First-principles data

Compound	Symmetry	Functional	Density of states within about 0.2 eV of the Fermi level [states/eV per atom]
tetragonal ScRuNiSi₂	I4̄m2	LDA	0.496